Calculated properties

| Crystal | Space group | Functional | Result |
|---|---|---|---|
| KCu(SO4)2 | C2/m | r²SCAN | shortest S–O distance 1.44 Å; shortest Cu–O distance 1.85 Å; shortest K–O distance 2.71 Å |
| Bi8Pt3Sr4 | P-4m2 | r2SCAN+rVV10 | shortest Pt–Bi distance 2.69 Å; NN Bi–Bi separation 3.32 Å; shortest Sr–Pt distance 3.35 Å |
| BaY2CuO5 | Pnma | r2SCAN+U | shortest Cu–O distance 1.98 Å; shortest Y–O distance 2.27 Å; shortest Ba–O distance 2.61 Å |
| HfIn2I2Br4 | C2/m | r2SCAN+rVV10 | shortest Hf–Br distance 2.60 Å; shortest Hf–I distance 2.85 Å; shortest In–Br distance 3.38 Å |
| Cs2PBr5 | I4mm | r2SCAN+rVV10 | shortest P–Br distance 2.26 Å; shortest Cs–Br distance 3.69 Å |
| RhO2H | Pmn2_1 | r²SCAN | shortest O–H distance 1.05 Å; shortest Rh–O distance 2.02 Å |
| MnFeSe2 | P-4m2 | r2SCAN+rVV10 | shortest Fe–Se distance 2.47 Å; shortest Mn–Se distance 2.47 Å |
| InPbLiCl6 | P-31c | r2SCAN+rVV10 | shortest In–Cl distance 2.53 Å; shortest Li–Cl distance 2.54 Å; shortest Pb–Cl distance 2.89 Å |
| AgZn3F8 | Cm | r²SCAN | shortest Zn–F distance 1.94 Å; shortest Ag–F distance 2.02 Å |
| Ga3Cu3Te4Se2 | C2 | r2SCAN+rVV10 | shortest Cu–Se distance 2.40 Å; shortest Ga–Se distance 2.46 Å; shortest Cu–Te distance 2.54 Å |
| TiSrF6 | R-3 | r²SCAN | shortest Ti–F distance 1.87 Å; shortest Sr–F distance 2.42 Å |
| Tl6O2Se | P31m | r2SCAN+rVV10 | shortest Tl–O distance 2.52 Å; shortest Tl–Se distance 2.90 Å |
| TaYS4 | C2/c | r2SCAN+rVV10 | shortest Ta–S distance 2.26 Å; shortest Y–S distance 2.64 Å |
| Sm2Te4O11 | C2/c | r²SCAN | shortest Te–O distance 1.84 Å; shortest Sm–O distance 2.33 Å |
| UAg2LiS4 | P2/m | r²SCAN | shortest Li–S distance 2.54 Å; shortest U–S distance 2.55 Å; shortest Ag–S distance 2.62 Å |
| Li2ThTe3 | C2/m | r2SCAN+rVV10 | shortest Li–Te distance 3.02 Å; shortest Th–Te distance 3.12 Å |
| InCaK2Sb2 | Ibam | r2SCAN+rVV10 | shortest In–Sb distance 3.09 Å; shortest Ca–Sb distance 3.12 Å; shortest K–Sb distance 3.57 Å |
| Al3Nb3Ti2 | Pmmm | r²SCAN | NN Al–Al separation 2.82 Å; shortest Nb–Al distance 2.82 Å; shortest Ti–Al distance 2.82 Å; shortest Ti–Nb distance 2.82 Å |
| C14H13CuN3OS | P-1 | r2SCAN+rVV10 | shortest N–H distance 1.02 Å; shortest H–C distance 1.08 Å; shortest N–C distance 1.18 Å; shortest C–O distance 1.30 Å; NN C–C separation 1.36 Å; shortest C–S distance 1.61 Å |
| Zn2Au2AgSc | P-3m1 | r²SCAN | shortest Au–Zn distance 2.59 Å; shortest Ag–Zn distance 2.88 Å; shortest Sc–Au distance 2.95 Å |
| CuMgO2 | I41/amd | r²SCAN | shortest Cu–O distance 2.01 Å; shortest Mg–O distance 2.01 Å |
| CrRbGe2Cl8 | P-3 | r2SCAN+U+rVV10 | shortest Ge–Cl distance 2.26 Å; shortest Cr–Cl distance 2.35 Å; shortest Rb–Cl distance 3.36 Å |
| BiSr2PoO6 | P2_1/c | r²SCAN | shortest Po–O distance 2.19 Å; shortest Bi–O distance 2.27 Å; shortest Sr–O distance 2.51 Å |
| Sr2PtAgIn4 | Amm2 | r²SCAN | shortest Pt–In distance 2.79 Å; shortest Ag–In distance 2.85 Å; shortest Sr–Pt distance 3.14 Å; shortest Sr–Ag distance 3.18 Å |
| Ba3Sr2Ca | Cmmm | r²SCAN | shortest Sr–Ca distance 4.12 Å; NN Ba–Ba separation 4.24 Å |
| NbOIBr2 | C2 | r2SCAN+rVV10 | shortest Nb–O distance 1.80 Å; shortest Nb–Br distance 2.45 Å; shortest Nb–I distance 2.66 Å |
| V2WCr | Immm | r²SCAN | shortest V–Cr distance 2.52 Å; shortest W–Cr distance 2.61 Å |
| Al4RuSc2Ge2 | I4/mmm | r²SCAN | shortest Ru–Al distance 2.46 Å; shortest Sc–Ge distance 2.76 Å |
| EuRbGeS4 | P2_1 | r2SCAN+rVV10 | shortest Ge–S distance 2.19 Å; shortest Eu–S distance 2.85 Å; shortest Rb–S distance 3.31 Å |
| PdPt2Ga6 | P-3m1 | r²SCAN | shortest Pd–Ga distance 2.56 Å; shortest Pt–Ga distance 2.56 Å |
| KBr2Cl6 | C2/c | r2SCAN+rVV10 | NN Cl–Cl separation 2.07 Å; shortest Br–Cl distance 2.33 Å; shortest K–Cl distance 3.09 Å |
| PtCo2 | Cmcm | r²SCAN | NN Co–Co separation 2.51 Å; shortest Co–Pt distance 2.58 Å |